Computed values

Within HSE, the (001) face of CrInO$_{4}$ (Cmcm, No. 63) (terminated by half a layer of In over O, from the bulk band edges) is found to have an ionisation energy of 7.04 eV.

The (001) face of C$_{6}$H$_{8}$Li$_{2}$O$_{4}$ (P-1, No. 2) (terminated by H over H and 2 H, from the bulk band edges) was studied in HSE, where its ionisation energy equals 6.86 eV.